Simulation summary

With RPBE, we obtain for F diffusion along the Σ17 (530)[001] symmetric tilt grain boundary in bcc Mo (remark: the same calculation in r2SCAN missed its lab check) a ΔE_seg (reference: most stable solute site in bulk Mo, negative = segregation favored) of -2.14 eV.